Simulation summary

1. gaseous Ga(EtCp)⁺, doublet, cation of: (ethylcyclopentadienyl)gallium: ωB97X-D3(BJ) stockholder (Hirshfeld) charge on Ga 0.51 e, Hirshfeld charge of the ethylcyclopentadienyl group 0.49 e, Hirshfeld ρs(Ga) 0.08, Hirshfeld spin population on the ethylcyclopentadienyl ligand 0.92
2. gaseous GaMe2(NEt2)⁺, doublet, cation of: (diethylamido)dimethylgallium: ωB97X-D3(BJ) stockholder (Hirshfeld) charge on Ga 0.60 e, Hirshfeld charge on each CH3 ligand -0.05 e, Hirshfeld partial charge on the diethylamino group 0.51 e, Hirshfeld ρs(Ga) 0.02, Hirshfeld spin population of each methyl group bound to the central atom 0.01, net Hirshfeld spin of the N(C2H5)2 fragment 0.95
3. gaseous Ga(CH2Ph)Cl2, name: (benzyl)dichlorogallium: ωB97X-D3(BJ) stockholder (Hirshfeld) charge on Ga 0.51 e, Hirshfeld charge on the benzyl ligand -0.06 e, Hirshfeld partial charge on each chlorine atom -0.22 e
4. gaseous GaMe2(SiH3)⁺, doublet, cation of: dimethyl(silyl)gallium: ωB97X-D3(BJ) stockholder (Hirshfeld) charge on Ga 0.63 e, Hirshfeld charge on each CH3 ligand 0.02 e, net Hirshfeld charge of the SiH3 fragment 0.33 e, Hirshfeld ρs(Ga) 0.24, Hirshfeld spin population of each methyl group bound to the central atom 0.08, integrated Hirshfeld spin density on the silyl group 0.60
5. gaseous GaMe2(OH)⁺, doublet, cation of: hydroxodimethylgallium: ωB97X-D3(BJ) stockholder (Hirshfeld) charge on Ga 0.76 e, min. Hirshfeld charge per Me ligand 0.09 e, most positive Hirshfeld ligand charge q(CH3) 0.29 e, OH group charge (Hirshfeld) -0.13 e, Hirshfeld ρs(Ga) 0.15, lowest spin population on any one methyl ligand from Hirshfeld analysis 0.12
6. gaseous GaH2Br⁻, doublet, anion of: bromodihydridogallium: ωB97X-D3(BJ) stockholder (Hirshfeld) charge on Ga -0.13 e, Hirshfeld partial charge on each hydrogen atom -0.21 e, stockholder (Hirshfeld) charge on Br -0.46 e, Hirshfeld ρs(Ga) 0.78, Hirshfeld atomic spin population of each H 0.07, Hirshfeld ρs(Br) 0.08
7. gaseous GaH2(NEt2), name: (diethylamido)dihydridogallium: ωB97X-D3(BJ) stockholder (Hirshfeld) charge on Ga 0.40 e, charge from Hirshfeld population analysis on each terminal H bound to the central Ga -0.13 e, Hirshfeld partial charge on the diethylamino group -0.15 e
8. gaseous GaFCl⁺, singlet, cation of: chlorofluorogallium: ωB97X-D3(BJ) stockholder (Hirshfeld) charge on Ga 1.07 e, stockholder (Hirshfeld) charge on F -0.16 e, stockholder (Hirshfeld) charge on Cl 0.09 e